Calculated properties

With DFT-r2SCAN, we obtain for a vanadium-on-tungsten substitution in orthorhombic WO3 (tungsten(VI) oxide) (space group #57) (1 in 8) a lattice parameter a of 3.925 angstrom, a unit-cell edge length b of 7.587 angstrom, a c lattice constant of 7.435 angstrom, an average nearest-neighbor distance at the 6-coordinate dopant site of 1.908 angstrom and a relative change in volume per atom of -0.835 %. Calculations on the (110) surface of tetragonal AgMg2Ca3 (space group #123) (5.2 Å film) with PET-OMat-S (machine-learned potential) yield a surface energy of 0.44 J m⁻². With TPSS, we obtain for a 2D form of monoclinic In2S3 (indium(III) sulfide) (space group #8) (1 layer) a hole effective mass (harmonic mean over directions) of 0.802 m_0. With DFT-PBEsol, we obtain for a zinc-on-nickel substitution (site 1 of 6) in orthorhombic AlCu7Ni6 (space group #38) (8.33% Zn) a mean density of states in a window of roughly ±0.4 eV centred on E_F of 0.875 states/eV per atom, a spin polarization around the Fermi energy of -1.66 %, a net spin magnetization integrated over the cell of 0.195 μ_B and a largest local magnetic moment (spin contribution) of 0.048 μ_B. Calculations on the (110) surface of orthorhombic Ga3Ru2Ca (space group #63) (12.1 Å film) with DFT-PBEsol yield a work function Φ of 3.82 eV. With DFT-r2SCAN, we obtain for a neutral manganese antisite on the aluminum site in cubic AlMnNb6 (space group #200) (32-atom cell) a mean density of states in a window of roughly ±0.4 eV centred on E_F of 0.788 states/eV per atom. Calculations on the (11-20) surface of rhombohedral Cd3Mg2SSe4 (space group #160) (6.3 Å film) with HISS yield a calculated band gap of 3.19 eV. With DFT-HSE06, we obtain for epsilon-Fe3Ge a calculated band gap of 0.00 eV.